Relaxed structures from a DFT study of the reaction Si-C + H2S → Si-SH + H-C of one molecule with one Si-C bond in amorphous SiOCN with 11% H (modelled as Si40O40N18C10H14)

They can include metastable forms, forms that only their symmetry keeps from distorting, and reference structures, such as a clean host or a free molecule. Many lattices were held, and may come from another functional. Learned potentials proposed many of the starting structures, and made any amorphous part.

A cell of the film after the reaction (10 C, 16 H, 18 N, 40 O, 1 S and 40 Si atoms), relaxed in r2SCAN+rVV10:
125
Lattice="11.8071 -0.0246 -0.1788 -0.0242 11.4162 0.0065 -0.1796 0.0069 11.4107" pbc="T T T"
O 10.563 7.31 -0.078
Si 10.016 10.078 -0.079
C 2.214 3.408 0.02
O 5.831 7.59 -0.043
C 0.603 0.842 0.07
Si 7.738 4.657 0.344
C 3.51 6.149 0.278
Si 8.992 7.478 0.29
C 4.278 9.811 0.264
Si 10.735 3.906 0.479
H 5.184 10.226 0.729
O 3.938 1.258 0.833
N 1.637 9.776 0.879
H 3.587 6.957 1.009
Si 1.218 2.325 1.092
N 6.17 4.959 1.072
Si 2.689 4.884 1.324
C 9.187 4.297 1.421
O 11.699 3.05 1.511
N 10.739 10.027 1.485
Si 0.498 10.866 1.496
Si 3.161 9.273 1.62
H 9.065 3.364 1.984
N 9.094 7.656 1.983
H 9.263 5.122 2.143
H 0.357 5.254 2.333
O 2.57 7.916 2.314
Si 3.797 1.691 2.391
O 2.253 2.301 2.391
Si 5.447 4.144 2.446
O 3.892 4.615 2.429
H 8.226 7.863 2.478
Si 10.382 8.683 2.517
O 5.18 2.518 2.59
C 1.39 5.439 2.618
O 11.742 7.835 2.718
O 1.001 11.343 2.985
S 4.793 9.455 3.054
Si 1.397 7.208 3.157
H 1.59 4.763 3.461
O 3.594 0.598 3.554
H 8.351 1.563 3.611
N 6.41 4.346 3.825
O 9.796 9.193 3.944
H 9.265 3.036 3.953
H 6.743 5.287 4.03
Si 2.121 0.227 4.192
H 4.241 8.96 4.173
C 8.592 2.292 4.4
H 1.816 2.514 4.708
O 1.702 7.586 4.738
O 10.416 0.147 4.978
Si 7.08 3.229 4.975
O 2.31 10.212 4.957
Si 10.376 9.962 5.229
C 1.597 1.611 5.295
H 0.508 1.577 5.372
H 8.761 7.433 5.596
Si 1.537 8.952 5.615
Si 9.539 1.353 5.676
O 6.007 2.222 5.693
O -0.001 9.378 5.739
O 7.657 4.232 6.089
H 0.803 6.178 6.057
N 8.035 6.965 6.134
O 9.418 9.63 6.481
O 10.611 2.21 6.568
O 10.046 5.119 6.617
O 8.456 0.623 6.652
Si 8.465 5.416 6.774
N 0.825 5.595 6.885
N 6.786 9.658 6.899
O 3.854 1.451 7.013
Si 2.304 1.912 6.988
O 5.577 7.279 7.145
Si 7.047 7.958 7.13
O 2.045 8.643 7.104
Si 5.417 1.838 7.158
Si 8.264 10.528 7.189
O 2.459 3.49 7.321
O 3.611 5.796 7.264
Si 2.236 5.049 7.635
Si 11.279 5.192 7.662
O 4.019 10.176 7.768
O 6.03 0.51 7.86
Si 11.443 2.111 7.971
Si 5.607 10.368 8.016
N 1.141 1.259 8.151
O 5.811 3.056 8.15
O 8.101 5.259 8.343
Si 4.615 6.596 8.263
Si 2.822 9.247 8.387
N -0.067 3.738 8.723
O 10.895 6.33 8.793
N 7.64 7.793 8.765
O 8.46 10.425 8.796
O 10.566 1.175 8.964
N 1.998 5.344 9.326
C 3.666 7.866 9.28
Si 7.377 6.245 9.406
C 5.598 5.598 9.527
N 1.765 10.14 9.471
Si 5.856 3.772 9.589
Si 7.638 9.274 9.623
N 5.971 9.732 9.584
Si 1.565 0.446 9.664
O 3.03 1.147 9.867
Si 0.955 4.225 10.121
Si 2.475 6.765 10.189
Si 11.383 6.569 10.335
O 11.124 9.733 10.346
O 4.708 3.072 10.5
O 7.23 3.624 10.508
N 0.993 7.589 10.508
Si 4.861 8.733 10.463
Si 10.526 1.261 10.583
Si 0.883 9.283 10.711
O 10.033 2.771 10.862
Si 3.428 2.256 10.976
N 11.598 4.999 10.999
N 8.004 6.165 10.998
O 9.411 0.21 11.094
N 8.473 9.067 11.084
H 3.616 10.644 11.159
Si 5.134 6.01 11.328

A cell of the film after the reaction (10 C, 16 H, 18 N, 40 O, 1 S and 40 Si atoms), relaxed in r2SCAN+rVV10:
125
Lattice="11.8071 -0.0246 -0.1788 -0.0242 11.4162 0.0065 -0.1796 0.0069 11.4107" pbc="T T T"
Si 5.228 6.23 -0.054
O 10.579 7.317 -0.053
Si 10.167 10.041 -0.111
C 0.785 0.766 0.036
C 2.233 3.501 0.079
S 4.357 10.455 0.099
Si 8.99 7.554 0.242
H 5.64 10.852 0.23
Si 7.71 4.779 0.311
Si 10.775 3.891 0.447
C 3.344 6.562 0.381
N 1.849 9.451 0.567
O 4.146 1.525 0.794
N 6.13 5.13 1.046
Si 1.292 2.303 1.105
C 9.194 4.338 1.343
Si 2.631 5.076 1.36
Si 2.983 8.277 1.37
N 10.994 9.809 1.4
Si 0.807 10.602 1.353
O 11.726 2.998 1.481
H 9.024 3.412 1.91
N 8.948 7.787 1.923
H 5.435 8.596 1.963
H 9.321 5.148 2.077
H 8.068 8.131 2.303
Si 3.903 1.736 2.372
O 2.32 2.22 2.409
Si 5.438 4.304 2.442
O 3.892 4.788 2.387
O 1.929 7.995 2.547
C 4.473 8.584 2.467
Si 10.331 8.636 2.518
H 0.362 4.888 2.551
O 5.177 2.684 2.704
C 1.341 5.302 2.773
O 1.322 11.093 2.818
O 11.317 7.445 3.009
H 4.36 9.514 3.026
H 4.448 7.76 3.199
O 3.841 0.461 3.373
Si 1.045 7.003 3.392
H 8.447 1.74 3.553
H 1.759 4.65 3.551
N 6.447 4.507 3.785
O 9.776 9.386 3.847
H 9.291 3.235 3.952
H 6.836 5.43 3.973
Si 2.397 0.011 4.053
C 8.634 2.459 4.366
H 1.688 2.233 4.565
O 10.443 0.322 4.834
O 2.622 9.983 4.793
Si 7.083 3.349 4.917
O 1.472 7.446 4.919
Si 10.466 10.14 5.086
C 1.734 1.337 5.2
H 0.681 1.067 5.346
H 8.822 7.462 5.534
Si 1.603 8.955 5.525
O 0.16 9.668 5.464
Si 9.595 1.49 5.617
O 6.015 2.332 5.629
O 7.619 4.317 6.07
N 8.095 7.017 6.088
H 0.768 6.374 6.231
O 9.604 9.763 6.402
O 8.525 0.708 6.568
O 10.693 2.264 6.553
O 10.025 5.072 6.627
Si 8.462 5.464 6.759
N 6.912 9.732 6.788
Si 2.354 1.931 6.872
O 3.918 1.573 7.036
O 2.378 3.56 7.028
N 0.788 5.704 6.992
O 2.046 8.729 7.043
Si 5.478 1.956 7.119
O 5.616 7.371 7.1
Si 7.106 8.027 7.061
Si 8.395 10.603 7.094
O 3.607 5.867 7.23
Si 2.239 5.072 7.59
O 4.122 10.228 7.633
Si 11.242 5.182 7.69
O 6.112 0.604 7.755
Si 5.712 10.456 7.878
Si 11.522 2.136 7.955
N 1.23 1.332 8.09
O 5.871 3.172 8.115
Si 4.621 6.697 8.204
O 8.006 5.322 8.306
Si 2.89 9.352 8.264
N -0.018 3.758 8.74
N 7.723 7.866 8.687
O 8.579 10.503 8.703
O 10.7 6.252 8.819
O 10.69 1.155 8.953
C 3.679 7.98 9.219
N 2.135 5.292 9.321
N 1.812 10.234 9.3
Si 7.358 6.361 9.369
N 6.09 9.802 9.429
Si 5.857 3.933 9.536
C 5.56 5.759 9.528
Si 7.755 9.355 9.521
Si 1.67 0.52 9.609
O 3.072 1.322 9.84
Si 1.006 4.261 10.133
Si 2.461 6.817 10.093
N 0.914 7.569 10.161
O 11.184 9.762 10.2
Si 11.327 6.569 10.287
Si 4.926 8.904 10.319
O 4.661 3.301 10.401
Si 0.925 9.249 10.43
O 7.198 3.738 10.491
Si 10.678 1.217 10.579
O 10.155 2.73 10.824
Si 3.461 2.43 10.947
N 7.989 6.265 10.951
N 8.561 9.134 10.994
O 9.576 0.191 11.163
N -0.169 5.062 11.186
O 5.662 7.795 11.299

A cell of the film with the gas or its products, at a minimum along the reaction's path (10 C, 16 H, 18 N, 40 O, 1 S and 40 Si atoms), relaxed in r2SCAN+rVV10:
125
Lattice="11.2097 -0.1051 0.1623 -0.1026 11.5566 -0.0833 0.1609 -0.0828 11.475" pbc="T T T"
O 3.994 5.859 0.045
H 6.226 1.741 0.229
Si 4.391 4.281 0.205
Si 5.113 6.989 0.238
C 6.118 0.66 0.415
O 10.239 8.981 0.505
Si 3.417 9.196 0.544
Si 0.506 9.758 0.496
O 11.175 1.084 0.56
Si 8.188 7.133 0.654
N 1.803 8.645 0.678
C 6.655 6.089 0.793
Si 7.888 0.254 1.001
Si 4.312 0.505 1.003
H 0.288 3.647 1.094
O 4.463 8.124 1.185
O 8.773 1.605 1.361
O 3.798 10.553 1.383
H 1.642 8.076 1.511
Si 10.362 1.608 1.835
N 4.814 4.17 1.948
N 0.009 3.174 1.95
O 0.472 10.345 2.046
O 8.822 7.127 2.116
O 4.036 1.608 2.234
Si 6.115 5.275 2.344
O 7.744 10.862 2.253
N 7.588 4.564 2.898
Si 8.718 5.874 3.133
Si 4.459 2.946 3.162
O 10.13 5.171 3.229
N 10.451 0.663 3.252
Si 11.152 3.967 3.529
O 5.762 6.397 3.505
Si 10.836 10.63 3.532
O 6.838 8.835 3.626
Si 7.868 10.088 3.668
O 5.913 2.718 3.896
H 0.747 7.894 3.95
N 9.51 9.549 3.929
H 3.341 10.949 3.899
O 8.363 1.997 3.998
O 1.114 4.992 3.991
Si 7.412 3.306 4.061
Si 6.648 7.431 4.423
Si 9.824 1.558 4.545
H 2.337 2.934 4.58
C 8.395 6.792 4.637
O 10.723 2.903 4.69
C 3.376 3.226 4.788
O 0.521 10.855 4.779
C 0.245 7.649 4.896
H 4.876 10.312 4.922
Si 9.649 8.148 4.992
O 7.377 10.961 4.983
S 3.538 10.312 5.064
Si 0.576 5.854 5.321
H 3.771 2.361 5.354
N 7.856 3.984 5.563
H 0.734 8.291 5.645
Si 8.674 5.483 5.843
O 5.857 7.737 5.802
N 9.76 0.555 5.925
O 4.08 5.901 6.067
Si 3.156 4.559 6.235
N 10.336 5.184 6.247
Si 8.169 0.129 6.362
O 1.714 5.36 6.37
Si 11.155 11.383 6.35
O 9.135 8.596 6.49
O 7.371 1.513 6.702
O 0.784 1.234 6.888
Si 4.815 7.112 6.874
Si 7.744 3.074 7.01
O 7.916 6.055 7.126
O 0.022 10.37 7.375
O 4.101 8.363 7.626
O 8.217 10.744 7.59
H 3.201 11.235 7.629
O 3.308 3.777 7.697
Si 10.478 4.417 7.782
H 1.561 7.583 7.862
Si 8.592 9.177 7.896
N 9.168 3.317 7.964
O 0.533 3.587 8.037
N 6.538 3.811 7.99
O 5.478 6.285 8.081
Si 6.859 5.488 8.193
Si 0.584 1.988 8.333
O 7.153 8.658 8.5
N 3.133 10.802 8.546
C 1.614 8.247 8.731
Si 3.251 9.12 8.814
Si 0.265 9.5 8.793
O 10.527 5.649 8.876
N 2.043 1.647 9.127
O 4.744 2.043 9.062
Si 3.29 2.841 9.062
Si 6.135 2.813 9.325
C 9.771 8.633 9.252
N 10.392 1.471 9.516
O 7.485 1.862 9.491
Si 8.993 2.547 9.526
C 7.726 6.116 9.632
Si 9.514 6.661 9.627
H 1.466 7.62 9.623
Si 2.469 0.144 9.894
Si 7.006 7.791 9.859
O 5.481 7.639 10.288
C 0.741 10.688 10.265
O 3.696 9.315 10.406
N 5.976 3.831 10.702
Si 10.655 0.27 10.753
C 3.071 3.53 10.812
N 8.785 3.71 10.817
H 2.374 4.379 10.819
H 6.243 0.147 10.874
Si 7.393 4.811 10.924
Si 9.237 9.356 10.908
H 9.637 4.192 11.105
N 9.031 11.052 11.128
O 3.419 0.592 11.194
H 2.573 2.694 11.303
O 9.66 6.446 11.269
N 7.832 8.461 11.283

A cell of the film with the gas or its products, at a minimum along the reaction's path (10 C, 16 H, 18 N, 40 O, 1 S and 40 Si atoms), relaxed in r2SCAN+rVV10:
125
Lattice="11.2097 -0.1051 0.1623 -0.1026 11.5566 -0.0833 0.1609 -0.0828 11.475" pbc="T T T"
Si 4.362 4.331 0.126
Si 5.113 7.035 0.116
C 6.107 0.755 0.438
H 6.231 1.848 0.356
Si 3.418 9.252 0.449
Si 0.489 9.74 0.421
O 11.185 1.038 0.461
O 10.214 8.979 0.453
Si 8.171 7.144 0.579
N 1.815 8.657 0.556
C 6.631 6.113 0.71
Si 7.877 0.264 0.95
Si 4.28 0.547 0.951
H 0.347 3.593 0.965
O 4.471 8.172 1.064
O 8.799 1.6 1.277
O 3.773 10.591 1.32
H 1.68 8.049 1.366
Si 10.388 1.583 1.737
N 0.044 3.148 1.827
N 4.772 4.222 1.868
O 0.474 10.318 1.977
O 3.955 1.672 2.146
O 8.771 7.158 2.051
O 7.755 10.846 2.18
Si 6.089 5.304 2.266
N 7.56 4.568 2.807
O 10.126 5.177 3.029
Si 8.703 5.871 3.032
Si 4.416 2.99 3.079
N 10.454 0.652 3.163
Si 11.13 3.97 3.382
O 5.741 6.405 3.447
Si 10.844 10.622 3.464
O 6.84 8.824 3.56
Si 7.869 10.075 3.598
H 0.684 7.729 3.693
O 5.876 2.73 3.789
O 8.309 1.968 3.885
O 1.089 4.961 3.886
N 9.514 9.54 3.866
Si 7.383 3.296 3.961
Si 9.784 1.564 4.425
Si 6.645 7.427 4.363
O 10.644 2.934 4.54
H 2.337 2.977 4.561
C 8.393 6.767 4.551
C 3.38 3.28 4.737
C 0.255 7.591 4.695
O 0.528 10.86 4.714
Si 9.678 8.106 4.877
O 7.386 10.952 4.906
Si 0.554 5.821 5.215
H 3.806 2.426 5.297
H 0.798 8.282 5.354
N 7.841 3.949 5.474
O 5.857 7.736 5.747
N 9.758 0.598 5.821
Si 8.656 5.455 5.755
O 4.007 5.989 6.064
Si 3.138 4.602 6.192
N 10.317 5.17 6.164
Si 11.237 -0.141 6.347
Si 8.192 0.102 6.278
O 1.67 5.333 6.279
O 9.286 8.466 6.426
O 7.377 1.471 6.661
O 0.787 1.254 6.808
Si 7.726 3.046 6.93
Si 4.83 7.149 6.856
O 7.897 6.024 7.035
H 2.018 8.371 7.339
O 8.384 10.658 7.433
O 11.157 10.336 7.478
H 3 11.357 7.564
O 3.271 3.811 7.654
Si 10.45 4.409 7.704
O 4.156 8.408 7.655
H 0.667 7.319 7.767
Si 8.703 9.098 7.787
N 9.137 3.314 7.897
N 6.512 3.797 7.897
O 0.505 3.586 7.962
O 5.478 6.268 8.029
Si 6.859 5.467 8.118
C 1.34 8.093 8.139
Si 0.546 1.99 8.259
O 7.257 8.512 8.316
N 2.903 10.805 8.412
S 5.887 10.752 8.636
Si 0.278 9.499 8.666
Si 4.112 9.645 8.744
O 10.507 5.619 8.817
H 5.237 0.274 8.98
O 4.691 2.097 9.013
Si 3.225 2.881 9.021
H 1.917 7.644 8.955
N 1.989 1.67 9.09
C 9.799 8.614 9.207
Si 6.104 2.847 9.258
N 10.353 1.462 9.439
O 7.441 1.88 9.433
Si 8.96 2.546 9.463
C 7.732 6.086 9.559
Si 9.522 6.645 9.581
Si 7.045 7.77 9.745
Si 2.378 0.146 9.847
O 5.503 7.7 10.165
C 0.707 10.651 10.185
O 3.684 9.408 10.315
N 5.946 3.862 10.628
Si 10.615 0.246 10.663
C 3.029 3.568 10.768
N 8.759 3.694 10.766
H 2.321 4.407 10.789
Si 9.232 9.355 10.83
H 6.26 0.328 10.867
Si 7.38 4.813 10.863
O 3.41 0.593 11.095
H 9.613 4.153 11.083
N 8.997 11.048 11.056
O 9.646 6.426 11.222
N 7.829 8.453 11.179
H 2.558 2.721 11.269
O 4.148 5.827 11.39

A cell of the film after the reaction (10 C, 16 H, 18 N, 40 O, 1 S and 40 Si atoms), relaxed in r2SCAN+rVV10:
125
Lattice="11.2097 -0.1051 0.1623 -0.1026 11.5566 -0.0833 0.1609 -0.0828 11.475" pbc="T T T"
Si 4.362 4.335 0.131
Si 5.119 7.04 0.123
H 6.222 1.821 0.296
C 6.097 0.733 0.42
Si 3.423 9.26 0.447
Si 0.493 9.74 0.416
O 11.173 1.048 0.458
N 1.822 8.658 0.535
O 10.219 8.974 0.45
Si 8.183 7.138 0.582
C 6.636 6.116 0.716
Si 7.868 0.258 0.945
Si 4.274 0.548 0.951
H 0.304 3.612 0.97
O 4.477 8.182 1.066
O 8.783 1.597 1.275
H 1.686 8.027 1.326
O 3.76 10.596 1.327
Si 10.371 1.584 1.735
N 0.016 3.154 1.831
N 4.772 4.223 1.873
O 8.8 7.14 2.048
O 0.479 10.312 1.973
O 3.958 1.675 2.147
O 7.746 10.847 2.179
Si 6.086 5.308 2.269
N 7.554 4.569 2.808
Si 8.698 5.867 3.043
Si 4.422 2.99 3.082
O 10.11 5.157 3.098
N 10.45 0.647 3.157
Si 11.136 3.956 3.401
O 5.733 6.409 3.449
Si 10.844 10.618 3.457
O 6.835 8.827 3.558
Si 7.866 10.077 3.597
H 0.683 7.739 3.696
O 5.885 2.72 3.786
O 8.333 1.985 3.887
O 1.099 4.961 3.882
N 9.511 9.539 3.859
Si 7.386 3.297 3.962
Si 9.8 1.557 4.43
Si 6.637 7.433 4.365
O 10.688 2.907 4.563
H 2.347 2.972 4.567
C 8.381 6.773 4.553
C 3.388 3.281 4.743
C 0.249 7.592 4.694
O 0.528 10.854 4.707
Si 9.672 8.107 4.875
O 7.39 10.953 4.908
Si 0.552 5.822 5.209
H 3.818 2.431 5.305
H 0.788 8.28 5.361
N 7.835 3.954 5.476
O 5.85 7.744 5.748
N 9.764 0.589 5.823
Si 8.653 5.46 5.755
O 4.006 5.992 6.068
Si 3.137 4.606 6.194
N 10.315 5.17 6.158
Si 8.197 0.101 6.281
O 1.668 5.336 6.276
Si 11.14 11.403 6.261
O 9.278 8.469 6.423
O 7.383 1.472 6.659
O 0.795 1.237 6.812
Si 7.723 3.049 6.929
Si 4.827 7.154 6.86
O 7.901 6.027 7.04
H 2.017 8.361 7.346
O 8.395 10.662 7.439
O 11.166 10.318 7.47
H 2.981 11.36 7.563
O 3.267 3.817 7.657
Si 10.448 4.406 7.696
O 4.153 8.411 7.66
H 0.69 7.296 7.81
Si 8.706 9.099 7.789
N 9.133 3.316 7.895
O 0.502 3.579 7.946
N 6.508 3.8 7.898
O 5.481 6.274 8.03
Si 6.86 5.469 8.12
C 1.352 8.088 8.159
Si 0.545 1.986 8.254
O 7.26 8.519 8.326
N 2.896 10.81 8.415
S 5.883 10.768 8.587
Si 0.282 9.495 8.667
Si 4.114 9.658 8.737
O 10.509 5.614 8.813
H 5.236 0.298 8.907
O 4.686 2.103 9.018
Si 3.22 2.888 9.025
H 1.946 7.665 8.977
N 1.985 1.677 9.095
C 9.803 8.61 9.205
Si 6.101 2.852 9.261
N 10.349 1.46 9.433
O 7.437 1.883 9.434
Si 8.958 2.547 9.46
C 7.733 6.085 9.561
Si 9.525 6.641 9.577
Si 7.049 7.769 9.75
Si 2.373 0.153 9.851
O 5.508 7.701 10.17
C 0.704 10.655 10.185
O 3.713 9.431 10.317
N 5.946 3.864 10.632
Si 10.61 0.248 10.661
C 3.027 3.578 10.771
N 8.759 3.694 10.765
H 2.322 4.42 10.791
Si 9.236 9.352 10.829
H 6.24 0.267 10.862
Si 7.381 4.814 10.866
O 3.401 0.6 11.101
H 9.614 4.158 11.072
N 8.995 11.043 11.054
O 9.654 6.419 11.218
N 7.836 8.448 11.185
H 2.55 2.734 11.273
O 4.153 5.833 11.402

A cell of the film with the gas or its products, at a minimum along the reaction's path (10 C, 16 H, 18 N, 40 O, 1 S and 40 Si atoms), relaxed in r2SCAN+rVV10:
125
Lattice="11.8071 -0.0246 -0.1788 -0.0242 11.4162 0.0065 -0.1796 0.0069 11.4107" pbc="T T T"
O 10.577 7.372 -0.125
Si 10.035 10.102 -0.069
C 2.205 3.448 0.035
Si 5.223 6.192 -0.029
O 5.911 7.702 -0.036
C 0.724 0.767 0.077
Si 7.731 4.739 0.307
Si 9.013 7.53 0.295
C 3.334 6.57 0.378
Si 10.768 3.9 0.5
H 3.854 10.576 0.61
O 3.996 1.27 0.743
N 1.547 9.338 0.677
C 4.296 9.587 0.7
N 6.152 5.073 1.024
Si 1.27 2.304 1.121
Si 2.963 8.401 1.166
Si 2.639 5.061 1.265
C 9.174 4.291 1.383
H 5.143 9.625 1.397
N 10.841 9.98 1.446
Si 0.679 10.648 1.407
O 11.754 3.057 1.536
H 9.005 3.348 1.921
N 9.175 7.657 1.992
O 3.908 4.544 2.137
H 9.263 5.087 2.135
Si 3.872 1.606 2.318
Si 5.463 4.13 2.316
H 0.367 5.414 2.316
O 2.319 2.185 2.403
H 8.33 7.807 2.54
Si 10.469 8.682 2.523
O 5.206 2.503 2.551
C 1.403 5.5 2.644
O 2.713 8.076 2.736
O 0.028 7.881 2.924
O 1.241 11.089 2.879
Si 1.454 7.227 3.329
O 3.781 0.399 3.394
H 1.538 4.728 3.409
H 8.436 1.702 3.611
N 6.473 4.319 3.668
H 6.794 5.271 3.845
H 9.334 3.162 4.023
O 9.906 9.196 3.963
Si 2.325 0.049 4.104
H 3.682 3.877 4.197
C 8.651 2.405 4.431
H 1.715 2.334 4.605
O 10.382 0.208 4.92
Si 7.096 3.298 4.934
O 1.572 7.525 4.936
O 2.522 10.078 4.937
S 3.976 4.856 5.059
C 1.69 1.427 5.223
H 2.667 5.083 5.241
Si 10.429 10.036 5.232
H 0.621 1.207 5.332
Si 9.563 1.411 5.681
O 6.067 2.265 5.677
H 8.779 7.576 5.682
Si 1.593 8.983 5.67
O 0.108 9.602 5.763
O 7.52 4.41 6.009
N 8.038 7.095 6.184
H 0.745 6.346 6.258
O 9.456 9.708 6.485
O 10.669 2.217 6.572
O 9.937 5.059 6.624
O 8.49 0.686 6.675
Si 8.383 5.505 6.769
Si 2.325 1.92 6.933
N 0.741 5.598 6.944
O 3.895 1.552 6.983
N 6.786 9.765 6.96
Si 5.445 1.956 7.15
O 5.545 7.348 7.154
Si 7.006 8.057 7.168
O 2.082 8.683 7.159
Si 8.298 10.593 7.221
O 2.371 3.511 7.298
O 3.48 5.97 7.386
Si 2.176 5.063 7.686
Si 11.179 5.131 7.665
O 4.04 10.299 7.799
O 6.051 0.651 7.907
Si 11.484 2.099 7.979
N 1.177 1.269 8.117
O 5.788 3.209 8.118
Si 5.621 10.513 8.079
O 7.942 5.361 8.318
Si 4.58 6.726 8.312
Si 2.864 9.341 8.403
N -0.081 3.729 8.747
O 10.675 6.226 8.785
N 7.56 7.904 8.814
O 8.468 10.492 8.834
O 10.634 1.144 8.984
C 3.685 8.006 9.347
N 2.034 5.313 9.381
Si 7.304 6.352 9.435
N 1.751 10.198 9.428
Si 1.609 0.485 9.648
Si 5.822 3.893 9.578
C 5.514 5.714 9.584
Si 7.611 9.377 9.683
N 5.951 9.909 9.683
O 3.06 1.219 9.813
Si 0.937 4.232 10.144
Si 2.417 6.833 10.117
N 0.863 7.574 10.134
O 11.039 9.788 10.22
Si 11.296 6.551 10.252
O 4.704 3.156 10.488
O 7.213 3.718 10.468
Si 0.758 9.232 10.48
Si 10.62 1.223 10.606
Si 4.868 8.896 10.584
Si 3.436 2.316 10.939
O 10.157 2.745 10.87
N 11.592 5.036 11.014
N 8.024 6.234 10.984
N 8.461 9.128 11.134
O 9.461 0.248 11.161

A cell of the film with the gas or its products, at a minimum along the reaction's path (10 C, 16 H, 18 N, 40 O, 1 S and 40 Si atoms), relaxed in r2SCAN+rVV10:
125
Lattice="11.8071 -0.0246 -0.1788 -0.0242 11.4162 0.0065 -0.1796 0.0069 11.4107" pbc="T T T"
O 10.567 7.366 -0.141
Si 10.024 10.104 -0.077
C 2.213 3.458 0.036
Si 5.208 6.191 -0.038
O 5.897 7.702 -0.047
C 0.717 0.772 0.071
Si 7.71 4.735 0.306
Si 9.006 7.527 0.288
C 3.319 6.572 0.356
Si 10.755 3.903 0.479
H 3.841 10.578 0.598
N 1.531 9.333 0.673
C 4.281 9.587 0.685
O 3.962 1.266 0.762
N 6.127 5.072 1.017
Si 1.261 2.315 1.115
Si 2.951 8.398 1.151
Si 2.633 5.076 1.271
C 9.163 4.292 1.371
H 5.13 9.624 1.379
N 10.83 9.987 1.439
Si 0.67 10.651 1.401
O 11.738 3.063 1.517
H 9.004 3.351 1.913
N 9.171 7.656 1.985
H 9.26 5.089 2.12
O 3.899 4.654 2.213
Si 3.843 1.633 2.336
Si 5.443 4.156 2.34
H 0.339 5.459 2.26
O 2.291 2.208 2.41
O 5.173 2.538 2.525
H 8.326 7.801 2.533
Si 10.453 8.694 2.519
C 1.366 5.517 2.616
O 2.712 8.064 2.724
O 0.018 7.912 2.936
O 1.235 11.091 2.872
Si 1.437 7.233 3.317
O 3.764 0.422 3.408
H 1.465 4.746 3.389
H 8.442 1.721 3.613
N 6.524 4.327 3.636
H 6.937 5.251 3.754
H 9.347 3.172 4.035
O 9.874 9.207 3.953
Si 2.311 0.045 4.106
C 8.66 2.416 4.439
H 4.103 5.59 4.493
H 1.642 2.307 4.618
O 10.376 0.204 4.92
Si 7.102 3.31 4.926
S 3.596 4.419 4.897
O 1.579 7.512 4.925
O 2.511 10.066 4.926
C 1.659 1.4 5.236
Si 10.416 10.032 5.224
H 0.602 1.143 5.374
Si 9.563 1.41 5.682
O 6.073 2.275 5.673
H 8.805 7.583 5.717
Si 1.581 8.969 5.66
O 0.093 9.581 5.741
O 7.492 4.424 6.014
H 4.313 4.465 6.023
H 0.731 6.232 6.144
N 8.046 7.096 6.184
O 9.45 9.704 6.484
O 10.673 2.21 6.571
O 9.928 5.041 6.618
O 8.486 0.684 6.673
Si 8.38 5.504 6.77
Si 2.319 1.899 6.934
N 0.732 5.589 6.928
O 3.898 1.544 6.951
N 6.78 9.761 6.955
Si 5.447 1.943 7.14
O 5.548 7.335 7.139
Si 7.006 8.053 7.165
O 2.067 8.685 7.152
Si 8.292 10.591 7.218
O 2.392 3.49 7.309
O 3.509 5.934 7.358
Si 2.176 5.058 7.639
Si 11.177 5.122 7.653
O 4.032 10.3 7.79
O 6.05 0.645 7.905
Si 11.484 2.092 7.979
N 1.175 1.259 8.123
O 5.759 3.211 8.105
Si 5.613 10.507 8.073
O 7.94 5.358 8.32
Si 4.577 6.718 8.299
Si 2.854 9.341 8.393
N -0.08 3.721 8.742
O 10.668 6.22 8.769
N 7.55 7.9 8.813
O 8.458 10.488 8.831
O 10.629 1.136 8.977
N 2.026 5.317 9.345
C 3.678 8.001 9.327
Si 7.295 6.348 9.434
N 1.747 10.194 9.429
Si 5.809 3.887 9.574
C 5.504 5.709 9.576
Si 1.605 0.481 9.656
Si 7.601 9.374 9.681
N 5.941 9.907 9.676
O 3.058 1.213 9.819
Si 0.944 4.236 10.13
Si 2.406 6.83 10.093
N 0.852 7.574 10.119
Si 11.288 6.548 10.235
O 11.029 9.789 10.214
O 4.706 3.135 10.488
O 7.202 3.717 10.461
Si 0.747 9.229 10.474
Si 10.611 1.224 10.598
Si 4.854 8.892 10.571
Si 3.433 2.308 10.948
O 10.14 2.745 10.853
N 11.587 5.034 10.994
N 8.008 6.232 10.985
N 8.452 9.126 11.13
O 9.45 0.249 11.153
